Simulation summary

Q: What does LDA give for La₂MgSiO₆ [R3̄]?
A: The heat of formation is -3.63 eV atom⁻¹.

Task: estimate the AM05 result for InZnY₂ [Amm2] (remark: doubtful: it includes the strain energy of another functional's geometry).
Answer: heat of formation -0.39 eV atom⁻¹